When KCu4AsS4 (P21) is calculated with r²SCAN, the crystallographic density D_x is 4.26 g/cm³, the E_hull (compound itself excluded from the hull) is 21 meV atom⁻¹ and the atomization energy per atom is 3.58 eV/atom.
When KSnAs (P63mc) is calculated with r2SCAN+rVV10, the crystallographic density D_x is 4.16 g/cm³, the E_hull (compound itself excluded from the hull) is -36 meV atom⁻¹ and the atomization energy per atom is 2.99 eV/atom.
When HZO (Pc, monoclinic) is calculated with r²SCAN, the crystallographic density D_x is 8.20 g/cm³, the E_hull (compound itself excluded from the hull) is 19 meV atom⁻¹ and the atomization energy per atom is 7.66 eV/atom.
When BaIr2 (Fd-3m, cubic) is calculated with r²SCAN, the crystallographic density D_x is 14.19 g/cm³, the E_hull (compound itself excluded from the hull) is 246 meV atom⁻¹, the atomization energy per atom is 5.55 eV/atom and the electronic DOS g(E_F) is 0.69 per eV per atom.
We ran r2SCAN+rVV10 on BaGaN (P4/nmm, tetragonal) and found that its crystallographic density D_x is 5.67 g/cm³, its E_hull (compound itself excluded from the hull) is 106 meV atom⁻¹, its atomization energy per atom is 3.99 eV/atom and its electronic DOS g(E_F) is 0.32 per eV per atom.
When Sr2Pt (Pnma, orthorhombic) (no spin) is calculated with r²SCAN, the crystallographic density D_x is 5.79 g/cm³, the atomization energy per atom is 3.79 eV/atom and the electronic DOS g(E_F) is 0.267 per eV per atom.
We ran GGA-PBEsol on BaCo2P2 (I4/mmm, tetragonal) and found that its crystallographic density D_x is 6.17 g/cm³ and its electronic DOS g(E_F) is 0.88 per eV per atom.
We ran r²SCAN on Na2TlBiSe4 (R-3m, rhombohedral) and found that its crystallographic density D_x is 6.15 g/cm³, its E_hull (compound itself excluded from the hull) is 15 meV atom⁻¹ and its atomization energy per atom is 2.84 eV/atom.
When BaTe2 (I4/mcm) is calculated with rev-vdW-DF2, the crystallographic density D_x is 5.67 g/cm³.
When CaZnOS (P63mc) is calculated with r2SCAN+rVV10, the crystallographic density D_x is 3.74 g/cm³, the E_hull (compound itself excluded from the hull) is 9 meV atom⁻¹ and the atomization energy per atom is 4.57 eV/atom. In the lab, it shows a density of 3.66 g/cm³ (hexagonal, calculated from lattice parameters).
We ran r²SCAN on CoSbTe (Pmn2_1, orthorhombic) and found that its crystallographic density D_x is 8.16 g/cm³, its atomization energy per atom is 3.36 eV/atom and its electronic DOS g(E_F) is 0.225 per eV per atom. In experiments on CoSbTe (marcasite type, Pnnm), the density is 8.11 g/cm³ (298 K, X-ray density).
We ran r²SCAN on Cs2BaF4 (Pbam, orthorhombic) and found that its crystallographic density D_x is 4.42 g/cm³ and its atomization energy per atom is 4.37 eV/atom.
When LaNi4In (Cmmm, orthorhombic) is calculated with r²SCAN, the crystallographic density D_x is 8.55 g/cm³, the E_hull (compound itself excluded from the hull) is 25 meV atom⁻¹, the atomization energy per atom is 4.42 eV/atom and the electronic DOS g(E_F) is 0.50 per eV per atom.
We ran r2SCAN+D4 on W2O5Cl2 (Fmm2, orthorhombic) and found that its crystallographic density D_x is 5.37 g/cm³ and its E_hull (compound itself excluded from the hull) is 11 meV atom⁻¹.
We ran GGA-PBEsol on Li2NiN (P6/mmm) and found that its crystallographic density D_x is 3.38 g/cm³ and its electronic DOS g(E_F) is 0.32 per eV per atom.
When LiRaBr3 (Pm-3m, cubic) is calculated with r2SCAN+rVV10, the crystallographic density D_x is 5.63 g/cm³, the E_hull (compound itself excluded from the hull) is 38 meV atom⁻¹ and the atomization energy per atom is 3.71 eV/atom.
When BaCN2 (R-3m) is calculated with GGA-PBEsol, the crystallographic density D_x is 4.65 g/cm³. Measurements on BaCN2 (orthorhombic, Pn21a or Pnma) find a density of 3.11 g/cm³ (single crystal, X-ray density, X-ray diffraction).
We ran r2SCAN+rVV10 on RbMn2AuAs2 (I4/mmm, tetragonal) and found that its crystallographic density D_x is 6.08 g/cm³, its E_hull (compound itself excluded from the hull) is 24 meV atom⁻¹ and its atomization energy per atom is 3.44 eV/atom.
We ran r2SCAN+rVV10 on magnesium thiogallate (I-4, tetragonal) and found that its crystallographic density D_x is 3.17 g/cm³, its E_hull (compound itself excluded from the hull) is 13 meV atom⁻¹ and its atomization energy per atom is 3.96 eV/atom.
We ran vdW-DF-cx on Li4Pt3AuH4 (P4/mmm) and found that its crystallographic density D_x is 11.36 g/cm³ and its electronic DOS g(E_F) is 0.194 per eV per atom.
When NaCuH2 (I-42d, tetragonal) is calculated with r²SCAN, the crystallographic density D_x is 3.47 g/cm³, the E_hull (compound itself excluded from the hull) is 38 meV atom⁻¹ and the atomization energy per atom is 2.54 eV/atom.
We ran r²SCAN on UTiV2O10 (Fddd) and found that its crystallographic density D_x is 5.28 g/cm³ and its atomization energy per atom is 6.32 eV/atom.
When Na2BaMgP (P4/nmm, tetragonal) is calculated with r2SCAN+rVV10, the crystallographic density D_x is 2.43 g/cm³, the E_hull (compound itself excluded from the hull) is 58 meV atom⁻¹, the atomization energy per atom is 2.52 eV/atom and the electronic DOS g(E_F) is 0.47 per eV per atom.
We ran r²SCAN on fergusonite lanthanum niobate and found that its crystallographic density D_x is 5.85 g/cm³, its E_hull (compound itself excluded from the hull) is -97 meV atom⁻¹ and its atomization energy per atom is 7.05 eV/atom. As measured, LaNbO4 (C2/c) has a density of 5.906 g/cm³ (monoclinic, powder, X-ray density, XRD unit cell).